Calculated properties

PrPdP in P6₃/mmc, no. 194 / DFT-r2SCAN / C11: 209 GPa / C12: 94.5 GPa / C13: 74.1 GPa / C33: 150 GPa / C44: 46.9 GPa
Rb₃Mg₂PaO₆ in C2/m, no. 12 / r²SCAN shifted to the HSE06 gap / direct absorption onset at α = 1 μm⁻¹: 5.42 eV / calculated excess of the optical onset over the energy gap: 0.39 eV / direct absorption onset at α = 10 μm⁻¹: 6.33 eV / absorption coefficient at 589 nm from direct transitions: 0.00 per μm / ideal solar conversion efficiency of a 0.5 micron thick PV cell without phonon-assisted absorption: 0.0 %